Within r2SCAN, tetragonal NpRb2O4 (I4/mmm, tetragonal) is found to have a DOS effective mass m_d* of the conduction band of 7.6 m0, a N_c at 300 K of 5.2e+20 per cm³, an energy offset of the next same-spin conduction band of 0.00 eV, a hole density-of-states effective mass of 41 m0, an effective density of states at the valence band edge at 300 K of 6.7e+21 per cm³ and a spacing between the uppermost valence band and the next one of like spin of 0.41 eV.

Within r²SCAN+rVV10, orthorhombic SnCs2O2 (P212121, orthorhombic) is found to have a DOS effective mass m_d* of the conduction band of 3.4 m0, a N_c at 300 K of 1.6e+20 per cm³, an energy separation between the two lowest conduction bands of 0.00 eV, a hole eff. mass of 1.6 m0, a hole density-of-states effective mass of 1.5 m0 and an effective density of states at the valence band edge at 300 K of 4.6e+19 per cm³.

Within r²SCAN+rVV10, tetragonal Cs4HTeI (I4mm, tetragonal) is found to have a DOS effective mass m_d* of the conduction band of 0.43 m0, a N_c at 300 K of 7e+18 per cm³, an energy separation between the two lowest conduction bands of 0.26 eV, a hole eff. mass of 2.7 m0, a hole density-of-states effective mass of 6.0 m0 and an effective density of states at the valence band edge at 300 K of 3.7e+20 per cm³.

rhombohedral VCs3Br6 (R-3c, rhombohedral) was studied in r²SCAN+U+rVV10, where its DOS effective mass m_d* of the conduction band equals 8.5 m0, its N_c at 300 K equals 6.3e+20 per cm³, its energy offset of the next same-spin conduction band equals 0.00 eV, its spin splitting between the conduction band edges equals 1.24 eV, its hole eff. mass equals 13 m0 and its hole density-of-states effective mass equals 10 m0.